Calculated properties

Compound  Space group  System  Functional  Remark  Specific surface energy [J/m^2]
MgBa5  C2/m, no. 12  (110)-oriented surface, 8.3 Å thick layer  PET-OMat-S (machine-learned potential)  -  0.32
PtSnO4  I41md, no. 109  (110)-oriented surface, 9.3 Å thick layer  LDA  doubtful: it includes the strain energy of another functional's geometry  1.89